shorted PbZr0.5Ti0.5O3-based FeCAP (P4mm phase, (001) orientation) with Ir(001) electrodes, 17 cation monolayers, terminated by (Zr,Ti)O2 planes, ordered alloy, strained fcc Ir fitted to the film, sharp single-domain model / TASK on r2SCAN+rVV10 geometries (remark: the same calculation in HSE06 missed its lab check; carriers spilled into the film in r2SCAN+rVV10, so barriers and fields reflect a pinned band edge, not the interface) / conduction-band offset from the electrode Fermi level (P away from the interface) 1.44 eV / electron barrier height for polarization directed toward the interface -0.02 eV / Schottky barrier for holes ΦBp (P away from the contact) 1.98 eV / hole barrier Φh at the interface with positive bound polarization charge 3.44 eV
shorted parallel-plate capacitor made of (0001)-oriented WZ Al0.67Sc0.33N and (111)-oriented, titanium-terminated TiN electrodes, 8 cation planes thick, ordered alloy with zigzag chains of the rarer cation, rock-salt TiN strained to fit the film, single domain, with 1/3 O added for each outermost cation at its top interface, polarized away from the top interface / r2SCAN+rVV10 (remark: the same calculation in HSE06 missed its lab check; the electrode is strained by up to 5.6%; an interface reacted; sensitive to spin; carriers spilled into the film in r2SCAN+rVV10, so barriers and fields reflect a pinned band edge, not the interface) / conduction-band offset from the electrode Fermi level (P away from the interface) -0.22 eV / electron barrier height for polarization directed toward the interface 1.80 eV / Schottky barrier for holes ΦBp (P away from the contact) 3.66 eV / hole barrier Φh at the interface with positive bound polarization charge 1.64 eV
(0001)-oriented wurtzite-type Al0.67Sc0.33N between Ru(0001) electrodes at zero bias, 8 cation planes thick, ordered alloy with zigzag chains of the rarer cation, hcp Ru strained to fit the film, abrupt single-domain model, with 2/3 N added for each outermost cation at its top interface, polarized toward the top interface / r2SCAN+rVV10 (remark: the same calculation in HSE06 missed its lab check) / conduction-band offset from the electrode Fermi level (P away from the interface) 1.43 eV / electron barrier height for polarization directed toward the interface 2.10 eV / Schottky barrier for holes ΦBp (P away from the contact) 1.90 eV / hole barrier Φh at the interface with positive bound polarization charge 1.23 eV
a shorted capacitor of wurtzite Al0.67Sc0.33N (0001) between Pt(111) electrodes, 8 cation planes thick, ordered alloy with zigzag chains of the rarer cation, fcc Pt strained to fit the film, abrupt single-domain model, with Ta in place of the metal of the electrode's first plane at its top interface, polarized away from the top interface / TASK on r2SCAN+rVV10 geometries (remark: the same calculation in HSE06 missed its lab check; an electrode reconstructed) / conduction-band offset from the electrode Fermi level (P away from the interface) 1.11 eV / electron barrier height for polarization directed toward the interface 2.76 eV / Schottky barrier for holes ΦBp (P away from the contact) 2.94 eV / hole barrier Φh at the interface with positive bound polarization charge 1.29 eV
a shorted capacitor of wurtzite Al0.67Sc0.33N (0001) between Mo(110) electrodes, 8 cation planes thick, ordered alloy with zigzag chains of the rarer cation, bcc Mo strained to fit the film, abrupt single-domain model, with Hf in place of all the outermost cations at its top interface, polarized toward the top interface / HSE06 band edges on the r2SCAN+rVV10 line-up (remark: this method missed its lab check) / conduction-band offset from the electrode Fermi level (P away from the interface) 1.22 eV / electron barrier height for polarization directed toward the interface 1.37 eV / Schottky barrier for holes ΦBp (P away from the contact) 2.92 eV / hole barrier Φh at the interface with positive bound polarization charge 2.77 eV
HfO2(100) thin-film capacitor (tetragonal P42/nmc polymorph) with Ta-terminated TaN(111) electrodes at zero bias (short circuit), 8-cation-plane film at the polar phase's lattice, pseudocubic indices, 4-fold axis in-plane ∥ the polar phase's long axis, rock-salt TaN strained to fit the film, abrupt single-domain / PBEsol on r2SCAN+rVV10 geometries (remark: the same calculation in HSE06 missed its lab check; an electrode reconstructed) / electron injection barrier (average of top and bottom contacts) 0.69 eV / average p-type Schottky barrier height of the two interfaces 3.90 eV
shorted PbTiO3-based FeCAP (P4mm phase, (001) orientation) with Pt(001) electrodes, film of 17 cation planes ending in TiO2, fcc Pt taking the film's in-plane lattice, abrupt single-domain model, one complete Al layer replacing the outermost cations at the top interface, top interface at the head of P / RPBE on r2SCAN+rVV10 geometries (remark: the same calculation in HSE06 missed its lab check; carriers spilled into the film in r2SCAN+rVV10, so barriers and fields reflect a pinned band edge, not the interface) / conduction-band offset from the electrode Fermi level (P away from the interface) 0.64 eV / electron barrier height for polarization directed toward the interface -0.16 eV / Schottky barrier for holes ΦBp (P away from the contact) 1.11 eV / hole barrier Φh at the interface with positive bound polarization charge 1.91 eV
shorted Hf0.5Zr0.5O2-based FeCAP (Pca21 phase, (111) orientation) with Pt(111) electrodes, 6 cation planes thick, ordered alloy, fcc Pt strained to fit the film, abrupt single-domain model, polarization counted from cubic fluorite, with 1 O removed for each outermost cation at its top interface, polarized away from the top interface / PBEsol with a finer k-mesh on r2SCAN+rVV10 geometries (remark: the same calculation in HSE06 missed its lab check) / conduction-band offset from the electrode Fermi level (P away from the interface) 1.42 eV / electron barrier height for polarization directed toward the interface 2.08 eV / Schottky barrier for holes ΦBp (P away from the contact) 2.63 eV / hole barrier Φh at the interface with positive bound polarization charge 1.97 eV
shorted metal-ferroelectric-metal structure of Pca2_1 Hf0.5Zr0.5O2(001) with O-terminated IrO2(100) as top and bottom electrodes, 10 cation planes thick, ordered alloy, rutile IrO2 strained to fit the film, abrupt single-domain model, polarization counted from cubic fluorite / HSE06 band edges on the r2SCAN+rVV10 line-up (remark: this method missed its lab check; the film became distorted at an interface) / conduction-band offset from the electrode Fermi level (P away from the interface) 4.10 eV / electron barrier height for polarization directed toward the interface 2.04 eV / Schottky barrier for holes ΦBp (P away from the contact) 1.64 eV / hole barrier Φh at the interface with positive bound polarization charge 3.70 eV
Al(111)/w-Al0.86Sc0.14N(0001)/Al(111) capacitor in short circuit, 8 cation layers, ordered zigzag chains of the minority cation, mismatch taken up by straining the fcc Al, abrupt interfaces, no domain walls / RPBE on r2SCAN+rVV10 geometries (remark: the same calculation in HSE06 missed its lab check; an electrode reconstructed) / conduction-band offset from the electrode Fermi level (P away from the interface) 1.18 eV / electron barrier height for polarization directed toward the interface 1.40 eV / Schottky barrier for holes ΦBp (P away from the contact) 2.38 eV / hole barrier Φh at the interface with positive bound polarization charge 2.15 eV
a shorted capacitor of polar (Pca21) Hf0.5Zr0.5O2 (001) between Mo(110) electrodes, 8 cation planes thick, ordered alloy, bcc Mo strained to fit the film, abrupt single-domain model, polarization counted from cubic fluorite, with Zn in place of all the outermost cations and 1 O removed for each outermost cation at its top interface, polarized toward the top interface / PBEsol on r2SCAN+rVV10 geometries (remark: the same calculation in HSE06 missed its lab check; the film became distorted at an interface) / conduction-band offset from the electrode Fermi level (P away from the interface) 1.39 eV / electron barrier height for polarization directed toward the interface 1.46 eV / Schottky barrier for holes ΦBp (P away from the contact) 2.61 eV / hole barrier Φh at the interface with positive bound polarization charge 2.55 eV
ferroelectric Pca2_1 HfO2(001) film sandwiched between Re(0001) electrodes under short-circuit conditions, 8 cation monolayers, misfit taken up by straining the hcp Re, atomically abrupt interfaces, no domain walls, polarization referred to the cubic fluorite structure / LDA on r2SCAN+rVV10 geometries (remark: the same calculation in HSE06 missed its lab check; the electrode is strained by up to 5.3%) / conduction-band offset from the electrode Fermi level (P away from the interface) 1.18 eV / electron barrier height for polarization directed toward the interface 2.41 eV / Schottky barrier for holes ΦBp (P away from the contact) 3.20 eV / hole barrier Φh at the interface with positive bound polarization charge 1.97 eV
Pt(111)/w-AlN(0001)/Pt(111) capacitor in short circuit, 8 cation planes thick, fcc Pt strained to fit the film, abrupt single-domain model, with 2/3 N added for each outermost cation at its top interface, polarized toward the top interface / PBEsol on r2SCAN+rVV10 geometries (remark: the same calculation in HSE06 missed its lab check; an electrode reconstructed) / conduction-band offset from the electrode Fermi level (P away from the interface) 3.00 eV / electron barrier height for polarization directed toward the interface 2.79 eV / Schottky barrier for holes ΦBp (P away from the contact) 1.22 eV / hole barrier Φh at the interface with positive bound polarization charge 1.42 eV
a shorted capacitor of tetragonal (P42/nmc) Hf0.5Zr0.5O2 (100) between Ta-ended TaN(111) electrodes, 8 cation planes thick, ordered alloy, clamped to the polar phase's lattice, pseudocubic indices, fourfold axis in the plane along the polar phase's long axis, rock-salt TaN strained to fit the film, abrupt single-domain model / LDA on r2SCAN+rVV10 geometries (remark: the same calculation in HSE06 missed its lab check; some inner layers became distorted; an electrode reconstructed; rough, as the potential in the film isn't linear) / electron injection barrier (average of top and bottom contacts) 0.36 eV / average p-type Schottky barrier height of the two interfaces 3.71 eV
metal–ferroelectric–metal stack (P4mm PbZr0.5Ti0.5O3 (001) film, IrAl (001) electrodes with Ir termination, short-circuited), 16 cation planes thick, ending in (Zr,Ti)O2 below and PbO above, ordered alloy, CsCl-type IrAl strained to fit the film, abrupt single-domain model, polarized toward the top interface / HSE06 band edges on the r2SCAN+rVV10 line-up (remark: this method missed its lab check; the electrode is strained by up to 5.7%; sensitive to the k-mesh) / conduction-band offset from the electrode Fermi level (P away from the interface) 1.57 eV / electron barrier height for polarization directed toward the interface 1.49 eV / Schottky barrier for holes ΦBp (P away from the contact) 1.96 eV / hole barrier Φh at the interface with positive bound polarization charge 2.04 eV
(0001)-oriented wurtzite-type AlN between Ru(0001) electrodes at zero bias, 8 cation planes thick, hcp Ru strained to fit the film, abrupt single-domain model, with 1/3 N added for each outermost cation at its top interface, polarized away from the top interface / RPBE on r2SCAN+rVV10 geometries (remark: the same calculation in HSE06 missed its lab check) / conduction-band offset from the electrode Fermi level (P away from the interface) 2.12 eV / electron barrier height for polarization directed toward the interface 2.79 eV / Schottky barrier for holes ΦBp (P away from the contact) 2.24 eV / hole barrier Φh at the interface with positive bound polarization charge 1.57 eV